Simulation summary

- W$_3$MoS$_8$ in P$\bar{6}$m2: rVV10 modulus of rigidity (Hill average) 38.21 GPa, E$_{VRH}$ 94.38 GPa, elastic constant C$_{11}$ 221.5 GPa, elastic constant C$_{12}$ 53.65 GPa, elastic constant C$_{13}$ 12.91 GPa
- InTaS$_2$Se$_2$ in Pm, +0.5% biaxial strain in the (100) plane: PBE+D3(BJ) frequency of the lowest Γ-point optical mode (negative values denote imaginary frequencies) -94.22 cm⁻¹
- MgHg$_2$S$_3$ in P3m1: PBEsol elastic constant C$_{33}$ 88.28 GPa, elastic constant C$_{44}$ 14.09 GPa, ν$_H$ 0.373, longitudinal sound speed in the polycrystalline material 3.700 km s⁻¹, transverse acoustic velocity v$_T$ in polycrystalline form 1.664 km s⁻¹, Debye temperature Θ$_D$ from the average sound velocity 192.4 K
- WMo$_2$N$_3$ in P$\bar{6}$m2: PET-MAD-S 1.6 (machine-learned potential) modulus of rigidity (Hill average) 173.8 GPa, E$_{VRH}$ 438.4 GPa, elastic constant C$_{11}$ 470.8 GPa, elastic constant C$_{12}$ 204.6 GPa, elastic constant C$_{13}$ 210.1 GPa, elastic constant C$_{33}$ 575.5 GPa
- NbMoRuCo in Pmmm, -1.2% biaxial strain in the (001) plane: PBEsol (remark: doubtful) elastic strain energy 2.952 meV per atom
- Ta$_2$W$_2$MoN$_5$ in C2, at 2 GPa: PET-OMat-S (machine-learned potential) cell volume per atom 10.5 Å^3/atom
- CdPd$_6$Au in P4/mmm: PBEsol cell volume per atom 15.3 Å^3/atom
- PbCdSTe in Pmmn: PBE ΔE$_f$ -0.40 eV per atom